Simulation summary

Formula, Symmetry, Case, Method, Remark, Result
dissociative electron ionization of gaseous SF₄Cl to a weakly bound SF₃Cl⁺ complex plus F and 2e⁻, -, -, r2SCAN-D4//ωB97X-D3(BJ), not checked against measurements, thermochemical threshold at 0 K 12.68 eV
"free-standing HfO₂ slab (parent phase: polar orthorhombic Pca21, orientation: (101), cation layers: 7)", -, "bulk polarization along c, pristine surfaces", one-shot HSE06 on r2SCAN+rVV10 orbitals and geometries, this method missed its lab check; it may have no barrier to the lower form; only metastable; the k-mesh can miss a band edge, ionization energy (IE) from the bulk VBM at the face with positive polarization charge 6.38 eV; ionization energy from the bulk VBM at the negative polar surface 8.68 eV
AlSb, F-43m, "Cr on Al's site, with the pure elements as reservoirs", r2SCAN+rVV10 with HSE06 band edges, not checked against measurements, formation energy with the Fermi level at midgap 1.76 eV; equilibrium charge state for a mid-gap Fermi level -1 e
IrCl(CO) adsorbed on the Ir(111) surface, -, -, RPBE//rev-vdW-DF2, the same calculation in rev-vdW-DF2 missed its lab check, "formation energy relative to Ir(s), CH₄(g), H₂O(g), HCl(g) and H₂(g) 1.60 eV"
the transition state of the gas-phase reaction SiCl3(CH2CH2CH3) + Si(NH2)(OSiH3)3 → SiCl2(NH2)(CH2CH2CH3) + SiCl(OSiH3)3, -, "singlet path, step 1 of 2; second reactant: a molecular model of an amino group on oxide; surface modeled: silicon oxynitride", ωB97X-D3(BJ), -, imaginary frequency magnitude 76 1/cm; sum of Hirshfeld charges on the atoms of the first reactant -0.16 e
OH-terminated amorphous Ta₂O₅ (4.7 OH nm⁻²), -, "reaction O-H* + Ru(PhEt)(Et-chd) → O-Ru(PhEt)(Et-chd·H)* (Ru(PhEt)(Et-chd) = (1-ethyl-1,4-cyclohexadiene)(ethylbenzene)ruthenium), A = 1.27 nm² per cell", r2SCAN+rVV10, this method missed its lab check on barriers; a lower path may exist; a structure isn't fully relaxed; one patch of a glass that a learned potential made; the slab has a lower form, surface reaction barrier starting from the adsorbed state 0.57 eV; ETS relative to the separated reactants -0.90 eV
Si-doped Σ9 (221)[11̄0] symmetric tilt grain boundary of fcc Rh, -, solute coverage of one atom per 0.87 nm², r²SCAN, only its sign was checked against measurements; the host has moments that may be an artifact, "ΔW_sep per solute atom (Rice-Wang), solute at the most stable site of either fracture surface, negative for embrittlement -0.42 eV; ΔW_sep per unit area with the solute on its preferred fracture surface, at the most stable site -0.08 J m-2"
"fluorine incorporated in place of oxygen in an amorphous oxide of In, Ga and Zn in the atomic ratio 2:1:3", -, "O site, originally CN = 4 with r(O–Zn) = 1.98, 2.08 Å and r(O–In) = 2.17, 2.22 Å, EC − EF = 0, w.r.t. ½F₂ and ½O₂", r²SCAN, a learned potential made the glass; not checked against measurements; one site in one model, energy of formation for charge state +1 -1.37 eV
isolated neutral Rh–Os atom pair, -, "lowest state identified, negative values mean the osmium end is negative", scalar-relativistic r2SCAN, -, dipole moment at a separation of 1.5 Å -0.15 D; dipole moment at a separation of 1.6 Å 0.01 D; dipole moment at a separation of 1.8 Å 0.34 D; dipole moment at a separation of 2 Å -0.24 D; dipole moment at a separation of 2.2 Å -0.76 D
an SnS-type monolayer of GeSe, -, "at +1% biaxial strain, in a form with no polar shift, on the polar form's lattice", GGA-PBEsol, not checked against measurements, E − E_polar 45.46 meV per 4-atom cell
amorphous In-Ga-Zn oxide (In:Ga:Zn = 2:3:1), -, "O atom (bonded to 1 In, 1 Ga and 2 Zn at 1.88 to 2.33 Å), defect-free, quenched sample 2", r²SCAN, such values missed their lab check; a learned potential made the glass, ¹⁷O quadrupole coupling constant (C_Q) 2.48 MHz; quadrupolar asymmetry parameter ηQ 0.78
CHNH* → CH* + NH* on Si-terminated Mo₃Si(110), -, -, harmonic transition-state theory on rev-vdW-DF2, this method missed its lab check on barriers, "log10(k1/s⁻¹), forward step, T = 200 °C 3.9; log10(k1/s⁻¹), forward step, T = 300 °C 5.5; log10(k1/s⁻¹), forward step, T = 400 °C 6.7; base-10 logarithm of the per-site reverse rate constant in s⁻¹ at 300 °C and unit coverages 1.7"
anatase (titanium(IV) oxide), -, Al-for-Ti substitution (Al_Ti), r²SCAN, this charge state isn't settled, Bader charge of the Al atom in charge state +3 2.60 e; Bader charge of the Al atom in charge state +2 2.60 e; Bader charge of the Al atom in charge state -1 2.61 e
SiGe (F-43m) at a substitutional Tl doping level of 7.3×10²⁰ cm⁻³ (Si-site dopant fraction x = 3.12%), -, "ordered alloy, periodic array of neutral dopants, at the undoped r2SCAN lattice, no spin-orbit coupling", TASK on r2SCAN geometries, not checked against measurements, number of valence-band holes per acceptor 1
step in which adsorbed CH₃CN and adsorbed O react to give adsorbed CH₂CN and adsorbed OH on W(110), -, -, harmonic transition-state theory on RPBE//rev-vdW-DF2, -, "log10(kf/s⁻¹) at 200 °C, per site at unit coverages -7.2; log10(kf/s⁻¹) at 300 °C, per site at unit coverages -3.7; log10(kf/s⁻¹) at 400 °C, per site at unit coverages -1.3; base-10 logarithm of the per-site reverse rate constant in s⁻¹ at 300 °C and unit coverages 10.8"
gaseous Zn(allyl)Cl, -, name: (allyl)chlorozinc, CCSD(T)//ωB97X-D3(BJ), not checked against measurements, VIE 9.25 eV; AIE 8.69 eV; electron affinity E(optimized neutral) − E(optimized anion) 0.42 eV; E(neutral) − E(anion) at the anion's equilibrium geometry 1.49 eV
amorphous form of InGaZnO₄, -, "O atom (bonded to 1 In and 2 Zn; 3.68 Å from the defect) at interstitial H (charge -1; as a hydroxyl; nearest metals Zn at 2.2 Å, Ga at 2.2 Å, Ga at 2.6 Å, Zn at 2.8 Å and In at 3.1 Å)", HSE06 on r2SCAN geometries, "such values missed their lab check; a learned potential made the glass; metals trap two of the electrons, and in HSE06 such forms are almost never as stable as charge +1; includes a lasting rearrangement of the glass", ¹⁷O quadrupole coupling constant (C_Q) 6.21 MHz
ScNiC₂, No. 129, cell and coordinates from the r²SCAN meta-GGA, GGA-PBEsol, -, average carrier speed at the Fermi level 3.97 ×10⁵ m/s
reaction Ru(Me-amd)2(CO)2* → Ru(Me-amd)(CO)2* + Me-amd* on Ru(0001) precovered with 5.0 H per nm², -, "1.59 nm² cell, Me-amd: N,N'-dimethylacetamidinate", RPBE//rev-vdW-DF2, the search may have missed a lower arrangement of the layer; DFT didn't follow the whole path, "ETS − EIS, with the adsorbed reactant as initial state 0.12 eV; transition-state energy relative to the gas-phase reactant 0.03 eV"
otherwise H-covered Si(001)-2×1 with rebonded SB steps, -, "reaction AsH2C(CH3)3(g) → AsHC(CH3)3* + H* (dissociative adsorption) at the two atoms of the upper terrace's last dimer (bare Si and bare Si), 4.73 nm² cell", RPBE//r2SCAN+rVV10, not checked against measurements, reactant adsorption energy (negative if bound) -0.39 eV; reaction energy from separated reactants to product -1.64 eV
amorphous InGaZnO_x (In/Ga/Zn molar ratio 4/1/1), -, "O atom (neighbours Zn at 1.96 Å (which has 4 O), In at 2.02 Å (5 O), In at 2.12 Å (6 O)), pristine structure from quench run 2, 1 eV line broadening, absolute energy scale set by the measured peak of ZnO", r2SCAN with half a core hole, such values missed their lab check; a learned potential made the glass, O K-edge absorption onset at a cross section of 0.25 Mb 531.28 eV; centroid energy of the O K-edge absorption spectrum between 528 and 548 eV 538.51 eV; location of the 1st of 3 maxima in the O K-edge absorption cross-section 533.3 eV; O K-edge absorption peak energy (2nd of 3 peaks) 538.3 eV; position of the 3rd of 3 oxygen K-edge X-ray absorption peaks 540.9 eV
gaseous Mo(cod)(CO)2⁺, -, "doublet, cation of: dicarbonyl(1,5-cyclooctadiene)molybdenum", ωB97X-D3(BJ), -, lowest net spin Nα − Nβ on one CO ligand (Hirshfeld partitioning) 0.00; maximum Hirshfeld spin on an individual carbonyl ligand 0.13
"nitrogen incorporated in place of oxygen in an amorphous oxide of In, Ga and Zn in the atomic ratio 4:2:3", -, "oxygen position formerly bound to one zinc (1.90 Å) and two indium atoms (2.05, 2.19 Å)", HISS, "a learned potential made the glass; not checked against measurements, and a related check on crystals missed; a single hole may be bound too weakly; one site in one model; may include the glass's own relaxation", E_CBM - E(+/0) 1.07 eV; E_CBM - E(0/-) 0.93 eV; E(+/0) - E_VBM 2.04 eV; E(0/-) - E_VBM 2.19 eV
the gas-phase reaction [GaI3]2 → 2 GaI3, -, -, a collision-limit estimate on CCSD(T)//PBE0-D3(BJ), not checked against measurements, log10 of the upper limit to the high-pressure-limit rate constant (s⁻¹) at 200 °C 10.5; log10 of the upper limit to the high-pressure-limit rate constant (s⁻¹) at 300 °C 12.0; log10 of the upper limit to the high-pressure-limit rate constant (s⁻¹) at 400 °C 13.1
"GaN(10-10), with one NH2 on each top Ga and one H on each top N", -, "reaction N-H* + HfCl4 → N-HfCl3* + HCl (first ligand exchange), 0.99 nm² cell", RPBE//r2SCAN+rVV10, r2SCAN+rVV10 missed its lab check on barriers; a higher saddle may lie on the way, "barrier height referenced to the adsorbed state 0.98 eV; ETS relative to separated reactants 0.31 eV; reverse activation barrier measured from the adsorbed final state 0.35 eV; energetic span δE, max(Ej − Ei) with state j after state i, desorption included 1.55 eV"
"dried amorphous SiO₂ surface with strained, exposed Si and a free OH density of 1.4 nm⁻²", -, "C atom (bonded to 3 H and N; one of 6 alike) of intact adsorbed HfCp(NMe2)3, at a coverage of 0.69/nm²", r2SCAN ΔSCF on r2SCAN+rVV10 geometries, "not checked against measurements; one small patch, and a learned potential made the glass; the surface is metastable, as it has a lower form; partly dissociated, with a bond stretched by over 18%", C 1s core-level shift (CLS) from the C site with 3 H and one N as bonded neighbors in gas-phase Hf(C5H5)(NMe2)3 0.84 eV; initial-state C 1s binding-energy shift vs. C bound to 3 H and N in gas-phase CpHf(NMe2)3 1.47 eV; core-hole screening contribution to the C 1s BE shift (referenced to C with 3 H and one N as bonded neighbors in HfCp(NMe2)3 vapor) -0.63 eV
gaseous In(NHMe)3, -, name: tris(methylamido)indium, ωB97M-V without VV10//ωB97X-D3(BJ), not checked against measurements, mean static electronic polarizability volume α′ 15.2 Å³
gas-phase dissociation SeCl(NH2)⁻ (in loosely held pieces) → SeCl + NH2⁻, -, -, ωB97M-V//ωB97X-D3(BJ), not checked against measurements, dissociation energy D_0 3.67 eV
the gas-phase reaction Si(SiMe3)Cl3 → SiCl3 + SiMe3, -, -, ωB97M(2)//PBE0-D3(BJ), -, bond strength as the dissociation enthalpy at T = 298 K 351.5 kJ mol⁻¹
"OH-covered Cu₂O(100) (5.6 bridging OH per nm²), a model for native Cu oxide", -, "reaction Ru(tmm)(CO)3 → Ru(tmm)(CO)2* + CO (Ru(tmm)(CO)3 = tricarbonyl(trimethylenemethane)ruthenium) at a full inhibitor layer of 3-hexyne (bound by hexyne + H* → C6H11*; 2.8 per nm²), A = 1.43 nm² per cell", r2SCAN+rVV10, not checked against measurements; the separated products may be too high, "overall reaction energy, separated reactants to separated products 1.89 eV"
"Cu(100) surface carrying 15.8 adsorbed chlorine atoms per nm², with no termination before adsorption", -, "reaction 1/2 Cl2(g) → Cl(surface), surface area of 1.01 nm² per cell", RPBE//r2SCAN+rVV10, "r2SCAN+rVV10 missed its lab check; a rebuilt layer, which a real surface needn't reach", "average ΔE of reaction over the coverage range from zero to the present coverage -1.07 eV; incremental reaction energy, averaged from 11.8 per nm² up to this coverage -0.63 eV"
gaseous SbEt3, -, name: triethylantimony, ωB97X-D3(BJ), -, Sb–C interatomic distance (central atom to ligand) 2.153 angstrom; C–Sb–C angle 96 degrees